DFT results

We ran r2SCAN with half a core hole on an O atom (of a hydroxyl; neighbours Zn at 2.07 Å (which has 4 O), In at 2.22 Å (6 O), In at 2.35 Å (6 O); H at 0.974 Å; 0.97 Å from the defect) at interstitial H (charge +1; as a hydroxyl; nearest metals Zn at 2.4 Å, In at 2.5 Å, Zn at 2.5 Å, In at 2.6 Å and Zn at 3.0 Å) in amorphous In-Zn oxide (In:Zn = 1:3) (1 eV broadening, energy scale calibrated to ZnO's measured peak) (remark: such values missed their lab check; a learned potential made the glass) and found that its oxygen K-edge XAS onset (0.25 Mb cross-section threshold) is 533.49 eV, its E_centroid (O K-edge XAS, 528–548 eV) is 539.61 eV, its energy of the 1st of 2 peaks in the oxygen K-edge X-ray absorption spectrum is 536.2 eV and its energy of the 2nd of 2 peaks in the O K-edge XANES is 539.0 eV.
We ran r2SCAN on an O atom (bonded to 3 Ga; 2.31 Å from the defect) at an O vacancy holding two H (charge 0; as two H on metals; the missing O was bonded to 2 Ga; nearest metals Ga at 1.7 Å, Ga at 1.9 Å, Ga at 2.6 Å, In at 3.4 Å and In at 3.5 Å) in a-In-Ga-O (cation ratio In:Ga = 1:2) (remark: not checked against measurements; a learned potential made the glass; includes a lasting rearrangement of the glass; with the core hole its sign may differ) and found that its O 1s XPS binding energy shift (initial-state approximation) referenced to the mean of all O sites in the defect-free film is 0.08 eV and its ΔEB(O 1s, initial state) with respect to the same site in the defect-free cell is 0.27 eV.
We ran r2SCAN on an In atom (neighbours O at 2.12, 2.17, 2.18 and 2.29 Å; H at 1.82 Å; nearest metal Zn at 2.99 Å; 1.82 Å from the defect) at an O vacancy holding two H (charge 0; as two H on metals; the missing O was bonded to 3 In and 1 Zn; nearest metals In at 2.0 Å, Zn at 2.3 Å, In at 2.5 Å, In at 2.5 Å and Zn at 2.6 Å) in amorphous In-Ga-Zn oxide (In:Ga:Zn = 2:1:3) (remark: such values missed their lab check, which had only other elements; a learned potential made the glass) and found that its ¹¹⁵In NMR quadrupolar coupling parameter C_Q is 212 MHz and its EFG tensor asymmetry is 0.84.
We ran r2SCAN on a periodically ordered alloy containing 1 Mn_Ti per 8 Ti lattice sites in TiN (space group Fm3̄m, cubic) (neutral Ti7MnN8 cell of symmetry Fm-3m, in tension along [100], other stresses relaxed) and found that its E_strain at tensile strain ε = 15% is 183.7 meV atom⁻¹, its E_strain at tensile strain ε = 17.5% is 227.1 meV atom⁻¹ and its E_strain at tensile strain ε = 20% is 269.3 meV atom⁻¹.